Simulation summary

| Crystal | Symmetry | Case | Theory | Remark | Result | observed |
|---|---|---|---|---|---|---|
| hexagonal gadolinium(III) oxide (0001) | P-3m1, no. 164 | 5.8-Å-thick slab | HSE06+D3(BJ) | - | theoretical energy band gap 4.84 eV | bulk Gd2O3 (Ia-3): band gap 5.3 eV (approximate) |
| Pb2SSe | P4/mmm | - | DFT-LDA | doubtful: it includes the strain energy of another functional's geometry | formation energy -0.64 eV per atom | - |
| TiTaC2 (11-20) | R-3m, no. 166 | 9.3-Å-thick slab | SevenNet-l3i5 (machine-learned potential) | - | surface energy σ 2.99 J/m² | - |
| LiAsSe2 (110) | C2/m, no. 12 | 10.8-Å-thick slab | DFT (PBEsol) | - | surface energy σ 0.17 J/m² | - |
| HfTiSi4 (110) | F222, no. 22 | 4.3-Å-thick slab | DFT (PBE) | - | electron work function 3.61 eV | - |
| chalcopyrite lithium gallium telluride | - | Cd_{Ga} center, substituted fraction x = 1/10 | DFT-LDA | doubtful: it includes the strain energy of another functional's geometry | substitution energy 0.90 eV | - |
| HfSSe | P-3m1, no. 164 | two-dimensional crystal, 4L | PBE0@PBE | - | theoretical Eg^dir 3.170 eV | - |
| aluminium oxide (11-20) | R-3, no. 148 | 9.6-Å-thick slab | DFT-LDA | - | VBM depth below vacuum 7.69 eV | - |